Simulation summary

Crystal & Space group & Case & Theory & Remark & Result \\
\hline
orthorhombic WTaSi4 & No. 65 & neutral Ta vacancy defect, relative to the pure elements, supercell of 36 atoms & DFT-PBEsol & - & formation energy 3.91 eV \\
monoclinic In2SbBi & No. 11 & - & DFT-PBEsol & doubtful & density of states within about 0.2 eV of the Fermi level 0.266 states/eV per atom \\
Mo3S4Se2 & - & I on the S site (site 3 of 4) in a sheet, 1 of 12 replaced & DFT (LDA) & doubtful & electron affinity 4.11 eV \\
cristobalite-type germanium oxide (001) surface & No. 92 & slab thickness = 18.0 Å & WC & doubtful: it includes the strain energy of another functional's geometry & surface energy 1.58 J/m2 \\
tetragonal TiYSi (100) surface & No. 129 & slab thickness = 4.0 Å & BLYP & doubtful & magnetic moment 0.37 μB/atom \\
monoclinic CuAuHf4 (100) surface & No. 12 & slab thickness = 22.9 Å & DFT-PBE & - & density of states within about 0.2 eV of the Fermi level 1.031 states/eV per atom \\
orthorhombic Al2Sc3N5 (010) surface & No. 71 & slab thickness = 8.9 Å & MACE-MPA-0 (machine-learned potential) & - & surface energy 1.10 J/m2 \\
rhombohedral Pt3Te5Se & No. 146 & - & PBE+D3(BJ) & - & energy of mixing from PtSe2 and PtTe2 in the P-3m1 structure 8.593 meV/atom \\
tetragonal Al2SbAs & No. 115 & neutral As vacancy defect, relative to the pure elements, supercell of 32 atoms & DFT-PBE & - & formation energy 3.92 eV \\
monoclinic Ga4In2PAs5 & No. 6 & Ti on the In site (next to 2 As and 2 P), 1 of 4 replaced & DFT (LDA) & doubtful: it includes the strain energy of another functional's geometry & substitution energy 0.26 eV \\
trigonal Zn3HgS3Se & No. 156 & neutral native Se interstitial, relative to the pure elements, supercell of 32 atoms & PET-OMat-S (machine-learned potential) & - & formation energy 1.97 eV \\
orthorhombic WMo2O9 & No. 65 & - & DFT-PBE & - & elastic Debye temperature 630.1 K \\
cubic Al3BP4 & No. 215 & - & SevenNet-l3i5+D3(BJ) (machine-learned potential) & - & highest zone-centre vibration of the computed cell 569.2 cm⁻¹; energy of mixing from BP and AlP in the F-43m structure 73.46 meV/atom \\
rhombohedral AlZn (11-20) surface & No. 166 & slab thickness = 5.7 Å & PBE+D3 & doubtful: the k-mesh, or the interpolation on it, may be too coarse & density of states within about 0.2 eV of the Fermi level 0.331 states/eV per atom \\
orthorhombic NbTiO4 & No. 65 & - & DFT-PBE & doubtful & density of states within about 0.4 eV of the Fermi level 0.479 states/eV per atom; spin polarisation near the Fermi level 23.92 % \\
hexagonal InC & No. 194 & - & WC & - & density of states within about 0.2 eV of the Fermi level 0.445 states/eV per atom; mean Fermi velocity 6.122 10⁵ m/s \\
monoclinic ZnCdCl4 & No. 12 & - & PBE+D3(BJ) & doubtful & hole mass (harmonic mean over directions) 1.390 m_e \\
orthorhombic indium monoiodide (010) surface & No. 63 & slab thickness = 12.4 Å & DFT-r2SCAN & - & ionization potential 4.87 eV \\
Ga2In6SbAs7 & Amm2 & - & PET-OMat-S+D3(BJ) (machine-learned potential) & - & bulk modulus 54 GPa \\
trigonal Mo4S7Se & No. 156 & N on the S site (site 5 of 7), x_N = 14.3% & GFN1-xTB (tight binding) & doubtful: it relaxed to a cell whose proportions differ from the given one's by over 8% & calculated gap between filled and empty levels 0.000 eV \\
monoclinic Ni3PdSi4 & No. 11 & - & DFT-PBE & without LO-TO splitting & highest zone-center phonon 420 cm-1 \\
rutile iridium dioxide & - & P on the O site, 1 of 16 replaced & DFT-PBE & - & lattice constant a 4.605 Å; lattice constant c 3.220 Å; mean distance from the doped site to its 3 nearest neighbours 2.123 Å; change in volume per atom 4.203 % \\
Ge3Si3N8 & Pm & neutral Ge vacancy (site 1 of 3), 28-atom cell & DFT-PBEsol & - & calculated widest gap near the Fermi level 2.586 eV; calculated gap between filled and empty levels 0.000 eV \\
orthorhombic In2ClBr & No. 38 & two-dimensional structure, 3 layers thick & rev-vdW-DF2 & - & mean distance to the nearest neighbour 2.944 Å; height between the outermost atoms 15.76 Å; mean spacing of the layers 6.136 Å \\